Calculated properties

[LDA] Bi5AsSe3Te3 (P3m1): E_form = -0.25 eV atom⁻¹